Relaxed structures from a DFT study of CH3C(C)OH adsorbed on Ir(100)

They can include metastable forms and reference structures, such as a clean host or a free molecule. Learned potentials proposed many of the starting structures, and made any amorphous part.

A slab (C3H4Ir80O), relaxed in rev-vdW-DF2 with the first 48 atoms held:
88
Lattice="10.9144 0 0 0 10.9144 0 0 0 25" pbc="T T F"
Ir 0 0 6
Ir 2.729 0 6
Ir 5.457 0 6
Ir 8.186 0 6
Ir 0 2.729 6
Ir 2.729 2.729 6
Ir 5.457 2.729 6
Ir 8.186 2.729 6
Ir 0 5.457 6
Ir 2.729 5.457 6
Ir 5.457 5.457 6
Ir 8.186 5.457 6
Ir 0 8.186 6
Ir 2.729 8.186 6
Ir 5.457 8.186 6
Ir 8.186 8.186 6
Ir 1.364 1.364 7.929
Ir 4.093 1.364 7.929
Ir 6.822 1.364 7.929
Ir 9.55 1.364 7.929
Ir 1.364 4.093 7.929
Ir 4.093 4.093 7.929
Ir 6.822 4.093 7.929
Ir 9.55 4.093 7.929
Ir 1.364 6.822 7.929
Ir 4.093 6.822 7.929
Ir 6.822 6.822 7.929
Ir 9.55 6.822 7.929
Ir 1.364 9.55 7.929
Ir 4.093 9.55 7.929
Ir 6.822 9.55 7.929
Ir 9.55 9.55 7.929
Ir 0 0 9.859
Ir 2.729 0 9.859
Ir 5.457 0 9.859
Ir 8.186 0 9.859
Ir 0 2.729 9.859
Ir 2.729 2.729 9.859
Ir 5.457 2.729 9.859
Ir 8.186 2.729 9.859
Ir 0 5.457 9.859
Ir 2.729 5.457 9.859
Ir 5.457 5.457 9.859
Ir 8.186 5.457 9.859
Ir 0 8.186 9.859
Ir 2.729 8.186 9.859
Ir 5.457 8.186 9.859
Ir 8.186 8.186 9.859
Ir 1.36 1.366 11.816
Ir 4.092 1.365 11.768
Ir 6.827 1.364 11.815
Ir 9.55 1.363 11.827
Ir 1.358 4.099 11.817
Ir 4.09 4.096 11.817
Ir 6.817 4.089 11.828
Ir 9.548 4.09 11.823
Ir 1.367 6.824 11.823
Ir 4.094 6.821 11.827
Ir 6.819 6.819 11.825
Ir 9.55 6.822 11.815
Ir 4.093 9.544 11.815
Ir 6.829 9.543 11.817
Ir 1.369 9.555 11.829
Ir 9.553 9.553 11.824
Ir 10.912 0.001 13.643
Ir 0.005 2.731 13.639
Ir 8.189 2.729 13.642
Ir 2.726 5.452 13.639
Ir 5.457 5.458 13.643
Ir 8.189 5.459 13.642
Ir 10.913 5.459 13.642
Ir 2.728 8.182 13.642
Ir 5.46 8.191 13.641
Ir 8.189 8.182 13.642
Ir 10.913 8.183 13.642
Ir 8.18 10.912 13.641
Ir 2.731 0.001 13.688
Ir 5.446 0.008 13.663
Ir 2.747 2.71 13.672
Ir 5.456 2.727 13.692
C 4.098 1.374 14.72
C 4.158 1.355 16.147
H 5.419 10.882 16.051
H 3.112 3.172 16.54
O 4.946 0.507 16.765
C 3.353 2.225 17.039
H 2.399 1.714 17.256
H 3.876 2.395 17.989

A slab (C3H4Ir80O), relaxed in rev-vdW-DF2 with the first 48 atoms held:
88
Lattice="10.9144 0 0 0 10.9144 0 0 0 25" pbc="T T F"
Ir 0 0 6
Ir 2.729 0 6
Ir 5.457 0 6
Ir 8.186 0 6
Ir 0 2.729 6
Ir 2.729 2.729 6
Ir 5.457 2.729 6
Ir 8.186 2.729 6
Ir 0 5.457 6
Ir 2.729 5.457 6
Ir 5.457 5.457 6
Ir 8.186 5.457 6
Ir 0 8.186 6
Ir 2.729 8.186 6
Ir 5.457 8.186 6
Ir 8.186 8.186 6
Ir 1.364 1.364 7.929
Ir 4.093 1.364 7.929
Ir 6.822 1.364 7.929
Ir 9.55 1.364 7.929
Ir 1.364 4.093 7.929
Ir 4.093 4.093 7.929
Ir 6.822 4.093 7.929
Ir 9.55 4.093 7.929
Ir 1.364 6.822 7.929
Ir 4.093 6.822 7.929
Ir 6.822 6.822 7.929
Ir 9.55 6.822 7.929
Ir 1.364 9.55 7.929
Ir 4.093 9.55 7.929
Ir 6.822 9.55 7.929
Ir 9.55 9.55 7.929
Ir 0 0 9.859
Ir 2.729 0 9.859
Ir 5.457 0 9.859
Ir 8.186 0 9.859
Ir 0 2.729 9.859
Ir 2.729 2.729 9.859
Ir 5.457 2.729 9.859
Ir 8.186 2.729 9.859
Ir 0 5.457 9.859
Ir 2.729 5.457 9.859
Ir 5.457 5.457 9.859
Ir 8.186 5.457 9.859
Ir 0 8.186 9.859
Ir 2.729 8.186 9.859
Ir 5.457 8.186 9.859
Ir 8.186 8.186 9.859
Ir 1.365 1.365 11.827
Ir 4.087 1.364 11.815
Ir 6.822 1.364 11.768
Ir 9.554 1.362 11.816
Ir 1.362 4.09 11.824
Ir 4.086 4.1 11.817
Ir 6.822 4.099 11.815
Ir 9.546 4.088 11.829
Ir 1.365 6.821 11.815
Ir 4.096 6.824 11.825
Ir 6.821 6.822 11.827
Ir 9.548 6.819 11.823
Ir 6.824 9.547 11.817
Ir 9.557 9.544 11.817
Ir 1.367 9.553 11.823
Ir 4.097 9.554 11.828
Ir 2.726 -0.001 13.642
Ir 0.002 2.728 13.643
Ir 2.734 2.731 13.641
Ir 0.002 5.46 13.642
Ir 2.725 5.461 13.642
Ir 5.455 5.452 13.641
Ir 8.187 5.461 13.642
Ir 0.002 8.184 13.642
Ir 2.726 8.184 13.642
Ir 5.458 8.185 13.643
Ir 8.188 8.191 13.639
Ir 10.909 10.912 13.639
Ir 5.459 0.001 13.693
Ir 8.167 0.019 13.672
Ir 5.468 2.72 13.663
Ir 8.184 2.727 13.688
C 6.817 1.356 14.72
C 6.76 1.379 16.147
H 5.482 2.75 16.051
H 7.859 10.505 16.535
O 5.963 2.218 16.765
C 7.581 0.525 17.04
H 8.514 1.065 17.278
H 7.051 0.328 17.981

A slab (C3H4Ir80O), relaxed in rev-vdW-DF2 with the first 48 atoms held:
88
Lattice="10.9144 0 0 0 10.9144 0 0 0 25" pbc="T T F"
Ir 0 0 6
Ir 2.729 0 6
Ir 5.457 0 6
Ir 8.186 0 6
Ir 0 2.729 6
Ir 2.729 2.729 6
Ir 5.457 2.729 6
Ir 8.186 2.729 6
Ir 0 5.457 6
Ir 2.729 5.457 6
Ir 5.457 5.457 6
Ir 8.186 5.457 6
Ir 0 8.186 6
Ir 2.729 8.186 6
Ir 5.457 8.186 6
Ir 8.186 8.186 6
Ir 1.364 1.364 7.929
Ir 4.093 1.364 7.929
Ir 6.822 1.364 7.929
Ir 9.55 1.364 7.929
Ir 1.364 4.093 7.929
Ir 4.093 4.093 7.929
Ir 6.822 4.093 7.929
Ir 9.55 4.093 7.929
Ir 1.364 6.822 7.929
Ir 4.093 6.822 7.929
Ir 6.822 6.822 7.929
Ir 9.55 6.822 7.929
Ir 1.364 9.55 7.929
Ir 4.093 9.55 7.929
Ir 6.822 9.55 7.929
Ir 9.55 9.55 7.929
Ir 0 0 9.859
Ir 2.729 0 9.859
Ir 5.457 0 9.859
Ir 8.186 0 9.859
Ir 0 2.729 9.859
Ir 2.729 2.729 9.859
Ir 5.457 2.729 9.859
Ir 8.186 2.729 9.859
Ir 0 5.457 9.859
Ir 2.729 5.457 9.859
Ir 5.457 5.457 9.859
Ir 8.186 5.457 9.859
Ir 0 8.186 9.859
Ir 2.729 8.186 9.859
Ir 5.457 8.186 9.859
Ir 8.186 8.186 9.859
Ir 1.363 1.362 11.815
Ir 4.107 1.368 11.797
Ir 6.832 1.372 11.821
Ir 9.558 1.363 11.82
Ir 1.377 4.086 11.824
Ir 4.102 4.082 11.835
Ir 6.826 4.099 11.807
Ir 9.568 4.101 11.808
Ir 1.367 6.811 11.818
Ir 4.089 6.821 11.82
Ir 6.823 6.838 11.812
Ir 9.552 6.827 11.813
Ir 1.342 9.53 11.793
Ir 4.076 9.547 11.819
Ir 6.804 9.57 11.841
Ir 9.542 9.551 11.819
Ir 8.179 0.013 13.645
Ir 0.013 2.729 13.64
Ir 8.22 2.744 13.621
Ir 2.731 5.443 13.645
Ir 0.006 5.455 13.639
Ir 5.469 5.497 13.632
Ir 8.194 5.465 13.635
Ir 2.714 8.177 13.635
Ir 5.45 8.19 13.642
Ir 8.184 8.19 13.64
Ir 10.91 8.179 13.637
Ir 10.907 10.904 13.634
Ir 5.454 0.028 13.736
Ir 5.541 2.849 13.698
Ir 2.673 10.864 13.703
Ir 2.809 2.676 13.755
C 3.704 1.191 14.815
C 4.849 0.902 15.636
O 5.592 2.12 15.893
H 6.531 1.879 16.058
H 4.2 10.011 16.59
C 4.821 10.886 16.817
H 5.835 10.539 17.064
H 4.4 0.5 17.689

A slab (C3H4Ir80O), relaxed in rev-vdW-DF2 with the first 48 atoms held:
88
Lattice="10.9144 0 0 0 10.9144 0 0 0 25" pbc="T T F"
Ir 0 0 6
Ir 2.729 0 6
Ir 5.457 0 6
Ir 8.186 0 6
Ir 0 2.729 6
Ir 2.729 2.729 6
Ir 5.457 2.729 6
Ir 8.186 2.729 6
Ir 0 5.457 6
Ir 2.729 5.457 6
Ir 5.457 5.457 6
Ir 8.186 5.457 6
Ir 0 8.186 6
Ir 2.729 8.186 6
Ir 5.457 8.186 6
Ir 8.186 8.186 6
Ir 1.364 1.364 7.929
Ir 4.093 1.364 7.929
Ir 6.822 1.364 7.929
Ir 9.55 1.364 7.929
Ir 1.364 4.093 7.929
Ir 4.093 4.093 7.929
Ir 6.822 4.093 7.929
Ir 9.55 4.093 7.929
Ir 1.364 6.822 7.929
Ir 4.093 6.822 7.929
Ir 6.822 6.822 7.929
Ir 9.55 6.822 7.929
Ir 1.364 9.55 7.929
Ir 4.093 9.55 7.929
Ir 6.822 9.55 7.929
Ir 9.55 9.55 7.929
Ir 0 0 9.859
Ir 2.729 0 9.859
Ir 5.457 0 9.859
Ir 8.186 0 9.859
Ir 0 2.729 9.859
Ir 2.729 2.729 9.859
Ir 5.457 2.729 9.859
Ir 8.186 2.729 9.859
Ir 0 5.457 9.859
Ir 2.729 5.457 9.859
Ir 5.457 5.457 9.859
Ir 8.186 5.457 9.859
Ir 0 8.186 9.859
Ir 2.729 8.186 9.859
Ir 5.457 8.186 9.859
Ir 8.186 8.186 9.859
Ir 1.363 1.357 11.818
Ir 4.088 1.366 11.813
Ir 6.814 1.383 11.808
Ir 9.551 1.372 11.82
Ir 1.385 4.071 11.793
Ir 4.104 4.096 11.818
Ir 6.829 4.105 11.824
Ir 9.553 4.093 11.815
Ir 1.367 6.805 11.819
Ir 4.094 6.818 11.82
Ir 6.832 6.831 11.835
Ir 9.547 6.836 11.797
Ir 1.344 9.532 11.842
Ir 4.076 9.552 11.812
Ir 6.816 9.555 11.807
Ir 9.542 9.561 11.821
Ir 5.449 0.009 13.635
Ir 8.171 0.035 13.621
Ir 0.011 2.722 13.633
Ir 2.736 2.724 13.637
Ir 5.459 2.735 13.639
Ir 8.186 2.743 13.64
Ir 2.738 5.443 13.635
Ir 5.472 5.46 13.645
Ir 2.725 8.179 13.642
Ir 5.418 8.198 13.632
Ir 2.724 10.913 13.64
Ir 10.902 10.908 13.645
Ir 0.052 5.402 13.704
Ir 10.886 8.182 13.736
Ir 8.065 8.27 13.698
Ir 8.24 5.538 13.755
C 9.725 6.433 14.815
C 10.013 7.579 15.636
O 8.794 8.319 15.893
H 9.032 9.258 16.064
H 0.913 6.95 16.596
C 0.03 7.563 16.816
H 0.368 8.583 17.053
H 10.42 7.148 17.693
